Computed values

According to HSE06, InAl3AsSb3 (P3m1) (remark: doubtful: the gap is so narrow that the bands may be inverted) has a directional harmonic mean hole mass ⟨1/m_h*⟩⁻¹ of 0.181 mₑ.
According to r²SCAN, orthorhombic PbAg2Te3 (Imm2, #44) has a calculated VBM–CBM gap of 0.00 eV.
According to r2SCAN+rVV10, rhombohedral Pb2FeLiO6 (R3, #146) has a calculated VBM–CBM gap of 0.00 eV.
At the r²SCAN level, Ag2TaAsO6 (P-1) shows a volume per atom of 14.4 Å³/atom.
At the r2SCAN+rVV10 level, MnAu5 (Cmmm) shows a volume per atom of 16.9 Å³/atom.
According to r²SCAN, orthorhombic AgSbSn (Amm2, #38) has a ρ of 7.899 g/cm³, a mean nearest-neighbour distance of 3.058 Å, a cell length a of 3.058 Å, a b lattice parameter of 4.084 Å, a cell length c of 11.73 Å and a ⟨d⟩ from the Sb site to its 11 NNs of 3.307 Å.
At the r²SCAN level, orthorhombic AlB2PAs2 (Imm2, #44) (+2.4% uniaxial strain parallel to [010]) (remark: without LO-TO splitting) shows a highest Γ-point phonon frequency of 669 cm⁻¹.
At the r²SCAN level, Fr2Na3I2Cl3 (Cm) shows a calculated VBM–CBM gap of 4.13 eV.